Task: estimate the HSE06 result for ZrHf3TaCo (Imm2).
Answer: DOS within ~0.4 eV of EF 0.749 states/eV per atom, DOS spin polarization near EF -0.89 % and highest spin moment of any atom 1.657 μB

Q: What does PET-OMat-S (machine-learned potential) give for a neutral I vacancy (site 2 of 2) in Na2TlBiI6 (R3) (30-atom cell, from the pure elements)?
A: The defect formation energy is 1.8 eV.